Al4NP3 (space group R3m), (11-20) surface, 3.7 Å film by DFT-PBEsol → average nearest-neighbor distance 2.114 Å, height difference between the highest and lowest nuclei in the film 2.551 Å, shortest nearest-neighbor distance 1.817 Å
chalcopyrite zinc tin phosphide, nickel-for-tin substitution (Ni_Sn), 1 out of 10 by GAM → total spin magnetic moment of the cell 2 Bohr magnetons, maximum spin magnetic moment on a single atom 0.859 Bohr magnetons
InAlTe3 (space group R3m), Ga substituting for Al, 1 in 7 by r2SCAN+SOC (remark: doubtful: it includes the strain energy of another functional's geometry) → ΔE_sub -0.3 eV
MnAl₃ (space group P4₂/mnm) by DFT-r2SCAN → cell volume per atom 16 Å³ per atom
La2RhAu3Zn4 (space group P-4m2) by r2SCAN+SOC → density of states N(E) averaged over approximately EF ± 0.4 eV 0.565 states/eV per atom
Y₆NiBr₁₀ (space group P1̄), tellurium-for-bromine substitution (Te_Br) (site 4 of 5), 1 out of 20 by N12 (remark: doubtful: it includes the strain energy of another functional's geometry) → ΔE_sub 1.5 eV
Ba₄Sn₃O₁₀ (space group I4/mmm), tantalum-for-tin substitution (Ta_Sn) (site 2 of 2), 1 out of 6 by DFT-HSE06 → calculated largest Eg near the Fermi energy 2.766 eV, calculated gap between the highest occupied and lowest unoccupied levels 0.000 eV
HfTaNb (space group I4mm) by PET-MAD-S 1.6 (machine-learned potential) → E_form 0.0 eV/atom
Pd3AuCu (space group C2/c), (001) surface, 6.7 Å film by BLYP → calculated electronic band gap 0.0 eV
Tl₂BiAsTe₄ (space group P2/m), silicon-for-arsenic substitution (Si_As), 1 out of 4 by MACE-MPA-0 (machine-learned potential) → ΔE_sub 0.4 eV
Bi2SbTe (space group R-3m) by HISS → calculated electronic band gap 0.0 eV
Sn₂PtS₂Se₄ (space group P3m1), neutral missing sulfur atom (v_S) (next to 3 Sn), pure-element reservoirs, 36-atom supercell by DFT-HSE06 (remark: doubtful: it includes the strain energy of another functional's geometry) → energy of formation 1.5 eV